Q: What does HSE06 on r2SCAN geometries give for an O atom (bonded to 3 In and 1 Zn at 2.00 to 2.21 Å) in amorphous In-Ga-Zn oxide (In:Ga:Zn = 5:1:6) (defect-free, quenched sample 5) (remark: such values missed their lab check; a learned potential made the glass)?
A: The quadrupole coupling C_Q of ¹⁷O is -2.67 MHz.

Q: What does r2SCAN + harmonic transition-state theory give for O migration by the interstitial mechanism in Ta5N6 (P63/mcm) (in the fastest direction, along [001]) (remark: not checked against measurements; the real crystal is probably full of vacancies, unlike this ideal one; a lower path may have been missed; most of the impurity would be trapped at vacancies, so a measured diffusivity would be lower)?
A: The log10 of the diffusivity in m²/s (100 °C) is -32.7, the log10 of the diffusivity in m²/s (400 °C) is -20.8, the log10 of the diffusivity in m²/s (800 °C) is -15.3, the activation energy of diffusion (Arrhenius slope at 400 °C) is 1.98 eV and the log10 of the diffusion prefactor D0 in m²/s (400 °C) is -6.0.

Task: estimate the r2SCAN meta-GGA result for an extra Ge atom in porous organosilicate dielectric (SiCOH) with 2 CH3 : 3 Si (charge q = 0, average of all cells) (remark: not checked against measurements; the glass is a bond-switching model).
Answer: barrier to migrate 10 Å from its lowest site 2.85 eV

Task: estimate the rev-vdW-DF2 result for the band of the torsion of CH3 bonded to C (mixed with the Hf-N stretch of N bonded to two C and Hf; one mode per cell) at the reacting site before the step (O)2Hf(NEtMe)2* + H2O → (O)2Hf(NEtMe)(OH)* + HNEtMe (earlier: Hf(NEtMe)4 binds at O-H and loses NEtMe as HNEtMe, then the grafted group loses NEtMe as HNEtMe to another O-H) on amorphous SiO$_2$ with 4.1 OH/nm² (cell covering 1.5 square nanometres) (remark: not checked against measurements; one small patch, and a learned potential made the glass; less sure, as it couples to atoms that were held).
Answer: infrared intensity (per cell, field normal to the surface) 0.5 km/mol

Q: What does r2SCAN on r2SCAN+rVV10 geometries give for a Cl atom (bonded to 2 Ga of the surface; one of 2 alike) of reacted SiCl4 (split into Cl2Si (on O) and 2 × Cl (on Ga)) on bare β-Ga$_2$O$_3$ (010) surface (adsorbed at an areal density of 0.73/nm²) (remark: the surface is metastable, as it has a lower form; other products may be lower)?
A: The Bader charge of Cl (ground state) is -0.54 e, the Bader charge of Cl (with the core hole, counting its charge) is 0.09 e and the adsorbate's gain of Bader electrons with the core hole (which overstates the charge transfer) is 0.33.

Task: estimate the r2SCAN+rVV10//rev-vdW-DF2 result for solid Mg(C5Me5)(C2H12B2N)(thf) (C2H12B2N has SMILES [BH3-][N+]([BH3-])(C)C) (molecular crystal, space group P21/c, 4 formula units per primitive cell) (remark: the same calculation in rev-vdW-DF2 missed its lab check on differences between like compounds).
Answer: static sublimation energy (no vibrations) 138.7 kJ/mol and sublimation enthalpy at 298 K 134.0 kJ/mol

Q: What does PBEsol on r2SCAN+rVV10 geometries give for a shorted metal-ferroelectric-metal structure of Pca2_1 Hf$_{0.5}$Zr$_{0.5}$O$_2$(111) with Ru(0001) as top and bottom electrodes (6 cation planes thick, ordered alloy, hcp Ru strained to fit the film, abrupt single-domain model, polarization counted from cubic fluorite, with Ge in place of all the outermost cations at its top interface, polarized toward the top interface) (remark: not checked against measurements; the film became distorted at an interface)?
A: The out-of-plane electric field in the film (negative if it opposes the polarization) is 3.0 MV/cm.

Q: What does r2SCAN molecular dynamics give for the recoil ejection of HfF from the surface of fluorinated (-111) surface of monoclinic HfO$_2$ with 18.3 fluorine atoms per square nanometer (kick 25° from the outward normal at a random open azimuth to the group HfF as a whole, which has 3 Hf-O and 4 Hf-F bonds to the surface and whose Hf lies 1.78 Å below the highest atom, 1.31 nm² cell at 0 K, one trajectory after a recoil of 13.0 eV, the departing fragment being the kicked atoms with any ligands that hung on them, less any that have broken away) (remark: may be off, as the trajectory didn't conserve energy well)?
A: The rise of the departing fragment (at 18.22 fs) is 0.57 Å, the rise of the departing fragment (at 35.48 fs) is 1.07 Å, the rise of the departing fragment (at 53.48 fs) is 1.53 Å, the rise of the departing fragment (at 74.48 fs) is 2.01 Å, the rise of the departing fragment (at 101.36 fs) is 2.50 Å and the rise of the departing fragment (at 140.9 fs) is 3.03 Å.

Task: estimate the r2SCAN on HSE06 geometries result for the Al$_{\mathrm{B}}$-Al$_{\mathrm{B}}$ associate in h-boron nitride (at the measured lattice, charge +1, spin 1/2, about C2 symmetry, nucleus: B with 3 N at 1.41 to 1.43 Å, 1.41 Å from the atom with the most spin).
Answer: quadrupole coupling eQVzz/h of ¹¹B 3.92 MHz and net spin on the atom (in its Voronoi cell) -0.005 electrons

Task: estimate the HSE06 hybrid DFT result for the Li$_{\mathrm{Ga}}$-H$_{\mathrm{i}}$ associate in alpha-gallium nitride (charge 0, spin 1/2, about Cs symmetry, nucleus: Ga with 4 N at 1.94 to 1.95 Å, 4.76 Å from the atom with the most spin, mean of 2 alike) (remark: the isotropic part lacks core polarization).
Answer: principal ⁶⁹Ga hyperfine value (smallest in size) -0.67 MHz, principal ⁶⁹Ga hyperfine value (middle in size) -7.08 MHz and principal ⁶⁹Ga hyperfine value (largest in size) -7.25 MHz

Task: estimate the TASK result for near-interfacial oxygen vacancy in the HfSiO$_4$/Si(001) system (a-HfSiO$_4$ on the top Si(001) face, 0.8 Å into the HfSiO$_4$ from interface 1, site coordination 2 Si) (remark: one site in one model; shallow levels aren't counted; a nearby site is lower; a lower state of another sort isn't counted).
Answer: stable charge across the gap of Si 0.00 e

Task: estimate the HSE06-D3(BJ) on r2SCAN+rVV10 geometries result for a single Br atom on suspended graphene containing a Stone–Wales defect (remark: barely checked against measurements).
Answer: binding energy (at its deepest site, against the free atom, positive if bound) 0.73 eV, energy relative to ½ Br2 (at its deepest site) 0.42 eV and energy relative to an adatom on the pristine sheet (at its deepest site) -0.15 eV

Q: What does rev-vdW-DF2 give for cyclo[C(CHCH$_3$)CHCHCHCH](ads) on Ni$_2$Al$_3$(10-11), Al-terminated?
A: The zero-point energy change on adsorption is -0.01 eV, the net Bader charge on the adsorbate is -1.51 e, the work function change on adsorption (one adsorbate per 1.21 nm²) is -0.27 eV and the highest harmonic wavenumber of the adsorbate is 3125 cm-1.

Task: estimate the r2SCAN meta-GGA result for interstitial I in Ni3Al (Pm-3m) (another low site, I takes a site of Al and pushes that atom out, I next to 12 Ni, one Al atom moved from its own site to a site of Ni, host Ni displaced off the lattice sites, 0.04 Å from the nearest ideal Al site) (remark: run without spin, though r2SCAN would give the crystal moments).
Answer: vibrational energy ħω of I in the fixed host (lowest of three modes) 16 meV, vibrational energy ħω of I in the fixed host (middle of three modes) 17 meV and vibrational energy ħω of I in the fixed host (highest of three modes) 20 meV

Q: What does harmonic transition-state theory on rev-vdW-DF2 give for the reaction TiBr4* → TiBr3* + Br* on Al-terminated Al3Ti(110) precovered with 17.1 H per nm² (1.4 nm² cell) (remark: this method missed its lab check on clean surfaces' barriers; the layer rearranges into a higher form than its reference, and a lower one may exist; the search may have missed a lower arrangement of the layer; any barrier to entering the layer is left out; may be too fast, as any rise to the separated fragments isn't counted)?
A: The log10 of the reaction probability per collision from the gas (300 °C, if the layer doesn't block it) is 0.0.

Q: What does ωB97M-V/SMD//B3LYP-D4 give for the third transition state in the aqueous oxidation of the Ge-Si bond of GeH2(SiH3)-SiH3 (a cluster model of SiGe) by HO2⁻ (4 further explicit waters, etchant at 1 mol/L, multistep oxidation; at this point: Ge-O forms, O-O breaks and H transfer)?
A: The Ge-Si Wiberg bond order (bond to the leaving group) is 0.25, the intrinsic atomic orbital charge on the central Ge is -0.35 e, the intrinsic atomic orbital charge on the leaving Si is 0.89 e and the Ge-O Wiberg bond order (forming bond) is 0.06.

Q: What does optB88-vdW on rev-vdW-DF2 geometries give for an ordered monolayer of the phosphonic acid C7H9O3P (R-PO(OH)2 → RPO3H* + ½ H2, R = benzyl) on bare Ir(111) (5.24 molecules per nm², 2 per cell) (remark: not checked against measurements; noisy by about 0.05 eV)?
A: The work function of the uncoated surface is 5.77 eV.

Q: What does PW6B95-D3(BJ)//ωB97X-D3(BJ) give for the gas-phase ligand exchange Ir(cod)Cp + AlH3 → IrH(cod) + AlH2Cp (cod: 1,5-cyclooctadiene) (remark: not checked against measurements)?
A: The reaction enthalpy at 298 K is 135.9 kJ/mol.

Q: What does r2SCAN meta-GGA give for c-ZnS:Al (F-43m) with Al_Zn on 6.25% of Zn sites, 1.6×10²¹ cm⁻³ (regularly spaced neutral dopants, constrained to the pristine r2SCAN cell, no SO coupling) (remark: the same calculation in HSE06 missed its lab check)?
A: The computed change in the band gap on doping (between the host-like band edges) is 0.037 eV.

Task: estimate the r2SCAN meta-GGA result for InGaZnO$_4$ (space group R3m) with 6.25% W substitution on the Zn sublattice (7.7×10²⁰ cm⁻³) (layered crystal, Ga and Zn never sharing a layer, neutral dopant supercell, cell not relaxed after doping (undoped r2SCAN lattice), 3m site, no spin-orbit) (remark: not checked against measurements).
Answer: magnetic moment per dopant 2.04 μB, magnetic moment on W 1.49 μB and magnetic moment on W's neighbors 0.13 μB

Task: estimate the HSE06 on r2SCAN+rVV10 geometries result for rock salt AlN with Be on 16.7% of the cation sites and Sn on 16.7% of the cation sites (stress-free, one quasi-random Al32Be8Sn8N48 cell) (remark: the same calculation in r2SCAN+rVV10 missed its lab check).
Answer: energy relative to the wurtzite phase 424.5 meV per formula unit

Task: estimate the HSE06 (relaxed in HSE06) result for interstitial H in amorphous Al-Sn-Zn oxide (Al:Sn:Zn = 1:2:4) (mean over sites) (remark: a learned potential made the glass; not checked against measurements; the RPA puts such levels lower in energy; some of its traps are shallow in r2SCAN, and may ionise in a larger cell).
Answer: transition level below conduction band (+1/-1) -0.20 eV

Task: estimate the LAK on r2SCAN geometries result for GaSb (F-43m) with C on 3.12% of the Ga sites (5.5×10²⁰ cm⁻³) (periodic array of neutral dopants, at the undoped r2SCAN+rVV10 lattice, no spin-orbit coupling) (remark: not checked against measurements).
Answer: energy of the conduction valley at L relative to the band edge (undoped host) 0.126 eV and energy of the conduction valley at 0.81 of the way from Γ to X relative to the band edge (undoped host) 0.455 eV

Q: What does r2SCAN+rVV10//rev-vdW-DF2 give for PtF$_6$ adsorbed on Si-terminated PtSi(011) (axes b < a < c) precovered with 2.5 H per nm² (1.58 nm² of surface per periodic cell) (remark: the same calculation in rev-vdW-DF2 missed its lab check on clean surfaces; it may split as it lands)?
A: The adsorption energy (negative if bound) is -7.32 eV.